HSE12 run on Pd-Au-In compound PdAuIn2 [P4/mmm, tetragonal], (110) surface plane, 9.4 Å film finished: calculated Eg = 0.00 eV